Compound; Symmetry; Case; Functional; Remark; Result; observed
TiMnIrZn; F-43m; (110) surface, 6.3 Å film; LDA; doubtful; magnetic moment 0.66 μB per atom; -
rhombohedral LAO; R-3c, no. 167; Hg on the Al site (HgAl), sublattice concentration 1/14; r2SCAN+D4; -; substitution energy 11.63 eV; -
SnTe2; P-3m1; (0001) surface, 11.3 Å film; PBEsol; -; work function 4.91 eV; -
zinc-blende mercury selenide; F-43m, no. 216; Cr on the Hg site (CrHg), sublattice concentration 1/16; HSE06; doubtful: the moment doesn't fit the electron count, so bands are partly filled on this k-mesh; "theoretical gap between filled and empty levels 0.000 eV; net spin moment of the cell 3.75 μB; largest spin moment on one atom 3.650 μB"; -
strontium metavanadate (SrV₂O₆); C2/m, no. 12; (010) surface, 7.3-Å-thick slab; PBEsol; -; surface energy 0.52 J/m²; -
AlHfNbO₆ (aluminum hafnium niobium oxide); P4₂nm, no. 102; N on the O site (NO) (site 1 of 3), N doping level: 8.33%; WC; -; "net spin moment of the cell 1 μB; largest spin moment on one atom 0.587 μB"; -
K₂HgSnSe₄ (potassium mercury tin selenide); I-42m, no. 121; (100) surface, 12.0-Å-thick slab; HISS; -; electron affinity 3.52 eV; -
Ag1 C1 N1 O1; R-3, no. 148; -; HSE06; -; lattice constant c 5.762 Å; a = 15.427, c = 5.726 Å (trigonal, single crystal, X-ray diffraction)
YGaN₂ (yttrium gallium nitride); P3₁21, no. 152; -; PBEsol; -; hole mass (harmonic mean over directions) 2.450 m_e; -
Cs2NbClI5; I4mm; K substituting for Cs, 12.5% K; HSE06; -; density of states within about 0.4 eV of the Fermi level 0.333 states/eV per atom; -
Al3 C4 Fe1 La4 N4; I-42m, no. 121; -; rMS-RPBEl; -; magnetic moment 0.11 μB per atom; -
vanadium disilicide (VSi₂); I4/mmm, no. 139; Sn on the Si site (Sn_Si), sublattice concentration 1/18; PBEsol; -; density of states within about 0.4 eV of the Fermi level 0.440 states/eV per atom; -